Computed values

Task: estimate the PBEsol result for TiRh3In2 (P4/mmm, tetragonal).
Answer: formation energy -0.59 eV/atom